Computed values

DFT (r2SCAN) predicts that ScAu$_8$Zn$_4$ (I4/mmm, no. 139) has an absorptive part of the interband relative permittivity at 3 eV of 7.9 and an absorptive part of the interband relative permittivity at 5 eV of 5.2. r2SCAN+rVV10 gives Pa$_2$I$_8$Cl (C2/m, no. 12) an effective mass of holes at 2° to the c-axis of 6.3 m0. DFT (r2SCAN) gives chalcopyrite CuInS2 (I-42d) a mean Cu Bader volume of 14.2 Å^3, a mean In Bader volume of 18.8 Å^3 and a mean S Bader volume of 25.9 Å^3. DFT (r2SCAN) gives Ir-193 Mossbauer data on Li$_3$Ir$_2$Ga$_3$ (R3m, no. 160) an average Mössbauer isomer shift (IS) referenced to iridium metal of 0.63 mm/s. DFT (r2SCAN) predicts that B2 ErZn has an Er 5d electron count per atom (filled states) of 2.6, a centre of gravity of the occupied Er 5d states with respect to the Fermi energy of -1.92 eV, a Zn 3d electron count per atom (filled states) of 9.9 and a centre of gravity of the occupied Zn 3d states with respect to the Fermi energy of -7.27 eV. r2SCAN+U predicts that Sr$_2$CoSbO$_6$ (I4/mmm, no. 139) has a m$_e$* (∥ ab) of 17 m0 and a c-axis electron effective mass of 5.0 m0. DFT (r2SCAN) gives Sr3FeTiO7 (I4mm) an average spin moment per Fe atom including induced moments of 3.83 μB. DFT (r2SCAN) gives Zr2CuAl (Amm2) an interband ε$_2$ averaged over 800–2500 nm of 32. r2SCAN with spin–orbit coupling predicts that C$_{14}$H$_6$N$_2$O$_4$ (P$\bar{1}$, no. 2) has a r2SCAN-calculated gap including spin-orbit effects of 1.86 eV. DFT (r2SCAN) predicts that ordered K$_2$MgSn$_{0.5}$Ge$_{0.5}$ (Amm2, no. 38) has a calculated smallest same-k valence-to-conduction gap with SOC of 0.59 eV. r2SCAN+rVV10 gives HgPuH$_2$Cl$_8$ (P$\bar{1}$, no. 2) a magnetisation μ$_{0M}$ of 0.16 T. DFT (r2SCAN) gives PdAu2In6 (Immm) a calculated energy gap including spin-orbit interaction of 0.00 eV. DFT (r2SCAN) gives La$_6$In$_2$CO (Fm$\bar{3}$m, no. 225) a La 5d electron count per atom (filled states) of 1.9, a centre of gravity of the occupied La 5d states with respect to the Fermi energy of -1.69 eV, a La 4f electron count per atom (filled states) of 0.2, a centre of gravity of the occupied La 4f states with respect to the Fermi energy of -1.81 eV, an In 5s electron count per atom (filled states) of 1.2 and a centre of gravity of the occupied In 5s states with respect to the Fermi energy of -5.08 eV. DFT (r2SCAN) gives Hf$_3$Nb$_3$Ru$_{10}$B$_4$ (Amm2, no. 38) a volume per atom of 13.6 Å3/atom. DFT (r2SCAN) gives Ca$_2$PdSi$_2$ (C2/m, no. 12) (remark: metallic, and in good metals electrons carry most of the heat) a bulk-to-shear modulus ratio of 1.80, a longitudinal wave speed c$_L$ of 5.78 km/s, a speed of sound (transverse waves) of 3.27 km/s, an average sound velocity of 3.63 km/s, a θ$_{Debye}$ of 393 K and a theoretical minimum κ$_L$ of 0.90 W/m·K. DFT (r2SCAN) gives V6AlP (Pm-3) a rigidity modulus of 86.8 GPa, an elastic modulus (E) of 227 GPa, a Poisson's ratio of 0.30, a mass density of 5.84 g/cm^3, a bulk modulus under hydrostatic loading of 193 GPa and a universal anisotropy index (5G_V/G$_R$ + K$_V$/K$_R$ − 6) of 0.12. DFT (r2SCAN) predicts that SrMg$_7$Ag$_5$ (Imm2, no. 44) has an elastic modulus c$_{11}$ of 107 GPa, an elastic modulus c$_{12}$ of 35.7 GPa, an elastic modulus c$_{13}$ of 28.0 GPa, an elastic modulus c$_{22}$ of 107 GPa, an elastic modulus c$_{23}$ of 23.3 GPa and an elastic modulus c$_{33}$ of 104 GPa. r2SCAN+rVV10 gives SiSeS (Ima2, no. 46) a S quadrupolar coupling magnitude of 21.3 MHz and a highest NQR transition frequency for S of 11.5 MHz. r2SCAN+rVV10 shifted to the HSE06 gap predicts that BaAg$_2$SnTe$_3$S (P1, no. 1) has a refractive index at 589 nm at 37° to the c axis of 3.05, a refractive index at 589 nm at 53° to the c axis of 3.29 and a principal refractive index at 589 nm (36° from a) of 3.62. DFT (r2SCAN) predicts that Ca$_3$Ga$_2$Sn$_4$ (C2/m, no. 12) has a Ga 4s electron count per atom (filled states) of 1.2, a centre of gravity of the occupied Ga 4s states with respect to the Fermi energy of -6.39 eV, a Ga 4p electron count per atom (filled states) of 2.3, a centre of gravity of the occupied Ga 4p states with respect to the Fermi energy of -3.19 eV, a Sn 5s electron count per atom (filled states) of 1.5 and a centre of gravity of the occupied Sn 5s states with respect to the Fermi energy of -6.93 eV. r2SCAN+rVV10 gives Rb$_5$Au$_2$OCl (Immm, no. 71) a ΔE(VB1–VB2) of 0.59 eV. DFT (r2SCAN) predicts that RbGd$_2$F$_7$ (Cmmm, no. 65) has a band gap pressure coefficient of 29.1 meV/GPa, a calculated bandgap volume deformation potential α$_V$ of -1.56 eV, a calculated derivative of the smallest direct gap with respect to ln V of -1.59 eV, a log-log slope of magnetic moment versus volume of 0.01 and a bulk modulus under hydrostatic loading of 53.7 GPa. DFT (r2SCAN) gives BaSrPdO$_4$ (I4mm, no. 107) a principal EFG component V$_{zz}$ at the Ba site of -2.94 ×10²¹ V/m², a (V$_{xx}$ − V$_{yy}$)/V$_{zz}$ at the Ba site of 0.00, a Ba quadrupolar coupling magnitude of 16.7 MHz, a highest NQR transition frequency for Ba of 8.37 MHz, a principal EFG component V$_{zz}$ at the Sr site of -1.06 ×10²¹ V/m² and a (V$_{xx}$ − V$_{yy}$)/V$_{zz}$ at the Sr site of 0.00. r2SCAN+U gives NaLi$_2$NpBr$_8$ (P$\bar{1}$, no. 2) an average Bader charge of Na of 0.88 e, an average Bader charge of Li of 0.90 e, an average Bader charge of Np of 2.17 e and an average Bader charge of Br of -0.61 e. DFT (r2SCAN) predicts that La$_2$Mg$_4$CoPd (Amm2, no. 38) has an elastic modulus c$_{11}$ of 74.6 GPa, an elastic modulus c$_{12}$ of 46.2 GPa, an elastic modulus c$_{13}$ of 26.0 GPa, an elastic modulus c$_{22}$ of 65.4 GPa, an elastic modulus c$_{23}$ of 39.1 GPa and an elastic modulus c$_{33}$ of 88.8 GPa. DFT (r2SCAN) gives SrZnO$_2$ (strontium zinc oxide) (P3$_1$21, no. 152) a m$_e$* (∥ ab) of 0.40 m0 and a c-axis electron effective mass of 0.37 m0. DFT (r2SCAN) gives Mg2RhIr (Cm) a L* value of 81, an a* of -2, a CIELAB b* of -3 and a colour coordinate C* (CIELAB) of 3. r2SCAN+U gives NiPtCm$_2$O$_6$ (P2$_1$/c, no. 14) a nickel site moment of 1.67 μB and a platinum site moment of 0.05 μB. r2SCAN+rVV10 predicts that Ni$_2$Al$_2$Se$_5$ (P$\bar{3}$m1, no. 164) has a ΔE to next VB (same spin) of 0.00 eV. DFT (r2SCAN) gives TaAsO$_4$ (P$\bar{1}$, no. 2) an average electron effective mass of 1.80 m0. DFT (r2SCAN) predicts that Fr$_3$AlF$_6$ (Fm$\bar{3}$m, no. 225) has a mean Fr Bader volume of 38.0 Å^3, a mean Al Bader volume of 3.0 Å^3 and a mean F Bader volume of 15.5 Å^3. r2SCAN shifted to the HSE06 gap predicts that ErHP$_4$O$_{12}$ (P2$_1$/c, no. 14) (remark: 4f levels left out) has a direct-transition absorption onset at α = 1 × 10⁴ cm⁻¹ of 8.40 eV, a calculated excess of the optical onset over the energy gap of 0.68 eV, a direct-transition absorption onset at α = 10 × 10⁴ cm⁻¹ of 9.14 eV, an optical absorption coefficient for vertical transitions at a wavelength of 589 nm of 0.00 per μm and an ideal PCE at 0.5 μm absorber thickness (direct transitions only) of 0.0 %.